Computed values

Task: estimate the PET-MAD-S 1.6 (machine-learned potential) result for ordered Al1.5Ga0.5SSe2 (space group P1).
Answer: cell volume per atom 24.3 Å^3/atom

Task: estimate the r²SCAN result for CaSn2Te3 (space group Immm).
Answer: enthalpy of formation -0.79 eV atom⁻¹

Q: What does GGA-PBEsol give for a (10-11)-oriented surface of LiSnAs (space group R-3m) (thickness t = 14.4 Å)?
A: The mean NN distance is 2.645 Å, the film thickness (nucleus to nucleus) is 12.87 Å and the smallest interatomic separation is 2.571 Å.

Task: estimate the r²SCAN result for dimanganese nitride (Mn2N) (space group P-31m).
Answer: DOS within ~0.4 eV of EF 0.488 states/eV per atom, DOS spin polarization near EF -1.82 % and maximum site-projected spin moment 2.508 μ_B
In the lab, Mn2N (orthorhombic, Pbcn) shows an ordered moment of 1.6 μB (for Mn, 120 K).

Task: estimate the LAK result for Sc3Al2As3Se3 (space group Pmm2) (remark: doubtful).
Answer: mh* (harmonic average over directions) 1.318 mₑ

Task: estimate the HSEsol result for TiMn2O6 (space group P-31m) (remark: not the ground state).
Answer: calculated largest energy gap near the Fermi level 2.578 eV, calculated HOMO-LUMO energy gap ΔEHL 2.578 eV and maximum site-projected spin moment 2.696 μ_B

Q: What does r²SCAN give for Ti4Rh2Pt2CuAg3Al4 (space group I-42m)?
A: The enthalpy of formation is -0.60 eV atom⁻¹.

Task: estimate the r²SCAN result for Sn substituting for Ge in Fe3Ge (space group Fm-3m) (1 in 8).
Answer: unit cell dimension a 5.792 Å, mean dopant–neighbour distance over the 8 closest atoms 2.590 Å and relative change in volume per atom 2.068 %

Task: estimate the LDA result for a neutral As-on-B antisite in B2AsP (space group P-4m2) (32-atom cell).
Answer: calculated largest energy gap near the Fermi level 0.277 eV and calculated HOMO-LUMO energy gap ΔEHL 0.000 eV

Q: What does HSE06 give for a (001)-oriented surface of PtPd8 (space group I4/mmm) (thickness t = 3.9 Å)?
A: The DOS within ~0.2 eV of EF is 1.044 states/eV per atom.

Q: What does HSE06 give for a (110)-oriented surface of anticotunnite dicesium sulfide (thickness t = 13.5 Å)?
A: The calculated min. direct gap is 2.296 eV.

Q: What does r²SCAN+SOC give for Rb substituting for Ba in BaY2O4 (space group Fd-3m) (1 in 8)?
A: The energy of substitution is 4.95 eV.